Computed values

HSE06 run on (100)-oriented Nb3 Ti7 surface (space group C2/m, #12), 13.0 Å thick (remark: doubtful: it includes the strain energy of another functional's geometry) finished: surface energy σ = 2.29 J/m^2
r2SCAN run on ordered ZnS₀.₁₂₅Se₀.₈₇₅ (space group P1, #1), cadmium atom occupying a zinc lattice site (site 3 of 6), 1 out of 24 finished: a = 6.910 Å, length of lattice vector b = 7.670 Å, unit-cell parameter c = 7.667 Å, mean dopant–neighbour distance over the 4 closest atoms = 2.609 Å, relative change in volume per atom = 1.025 %
PBEsol run on (101̄0)-oriented S3 Sr2 Y1 surface (space group P3̄m1, #164), 10.5 Å thick finished: mean density of states in a window of roughly ±0.2 eV centred on E_F = 0.432 states/eV per atom
DD-RSH-CAM run on SiSe₂ (silicon diselenide) (space group C2/m, #12) finished: calculated maximum bandgap in the neighbourhood of the Fermi energy = 3.825 eV, calculated HOMO-LUMO energy gap ΔE_HL = 3.825 eV; vs experiment: SiSe2 (phase not stated): band gap 2.4 eV
PBEsol run on CrPd4 (space group I4/m) (remark: not the ground state) finished: calculated band gap = 0.00 eV
HSE12s run on (010)-oriented Co1 Cu2 Sc3 surface (space group Cmmm, #65), 20.2 Å thick finished: net magnetic moment μ = 0.06 μB/atom
LDA run on (110)-oriented Cu1 Mo2 Ru1 surface (space group P4mm, #99), 6.7 Å thick finished: electron work function = 5.27 eV
HSE06 run on Ag2FeCuAs2O8 (space group P-4) (remark: doubtful: it relaxed to a cell whose proportions differ from the given one's by over 8%) finished: calculated band gap = 1.61 eV
r2SCAN run on Ca1 Si3 (space group I4/mmm, #139), aluminum atom occupying a silicon lattice site (site 2 of 2), 1 out of 48 finished: energy of substitution = -0.03 eV
LDA run on (100)-oriented TiAl3-type VPt₃ surface, 5.8 Å thick finished: electron work function = 5.32 eV
PBEsol run on (100)-oriented As1 S1 Zr1 surface (space group Immm, #71), 5.4 Å thick finished: surface energy σ = 1.20 J/m^2
PBEsol run on In2GaP2As (space group I-4m2) finished: calculated band gap = 0.38 eV
r2SCAN run on ordered Mg₀.₄Cd₀.₆S₀.₄Se₀.₆ (space group Cm, #8), beryllium atom occupying a magnesium lattice site (next to 1 S and 3 Se), 1 out of 6 finished: a = 21.68 Å, length of lattice vector b = 4.169 Å, unit-cell parameter c = 5.868 Å, mean dopant–neighbour distance over the 4 closest atoms = 2.258 Å, relative change in volume per atom = -2.756 %
r²SCAN+D3(BJ)-ATM run on (100)-oriented Ba1 Ir2 Sn2 surface (space group P4/nmm, #129), 6.8 Å thick finished: mean density of states in a window of roughly ±0.2 eV centred on E_F = 0.478 states/eV per atom
r2SCAN run on (010)-oriented Ba1 Cl1 H1 O1 surface (space group Pnma, #62), 4.8 Å thick finished: E_vac − E_VBM = 6.28 eV
LDA run on (101)-oriented Ag2 Cu3 surface (space group I4/mmm, #139), 8.2 Å thick finished: electron work function = 4.71 eV
r2SCAN run on InAu2SbBi2 (space group Cm) (remark: doubtful: it relaxed to a cell whose proportions differ from the given one's by over 8%) finished: mean density of states in a window of roughly ±0.4 eV centred on E_F = 0.435 states/eV per atom, Voigt–Reuss–Hill shear modulus = 5.51 GPa, Young's modulus E in the Hill approximation = 16.09 GPa, Poisson's ratio (Voigt–Reuss–Hill average) = 0.461, aggregate compressional wave velocity V_P = 2.661 km s⁻¹, transverse elastic wave velocity in the polycrystal = 0.718 km s⁻¹
PBEsol run on Ga2Al3N5 (space group C2/m) finished: Debye temperature from elastic constants = 936.4 K
N12 run on As1 Sn2 Te1 (space group P3̄m1, #164), selenium atom occupying a tellurium lattice site (site 2 of 2), 1 out of 9 finished: mean density of states in a window of roughly ±0.4 eV centred on E_F = 0.472 states/eV per atom
HSEsol run on Cs2 F6 K1 Mo1 (space group Fm3̄m, #225), radium atom occupying a cesium lattice site, 1 out of 6 finished: total spin magnetic moment of the cell = 8 μB, largest local magnetic moment (spin contribution) = 1.936 μB
vdW-DF-C09 run on ScNi2Ge2 (space group I4/mmm), (100) surface, 7.7 Å film finished: electron work function = 4.24 eV
PBEsol run on Sc2 Se1 Si1 (space group R3̄m, #166) finished: mean density of states in a window of roughly ±0.2 eV centred on E_F = 0.281 states/eV per atom, mean carrier speed at the Fermi energy = 4.802 10⁵ m/s
PBEsol run on (101̄0)-oriented Ca3 Ge1 In3 Pd2 surface (space group P6̄2m, #189), 13.1 Å thick finished: mean density of states in a window of roughly ±0.2 eV centred on E_F = 0.403 states/eV per atom
HSE06 run on In4GaAlSb6 (space group P3m1) finished: calculated maximum bandgap in the neighbourhood of the Fermi energy = 0.257 eV, calculated HOMO-LUMO energy gap ΔE_HL = 0.257 eV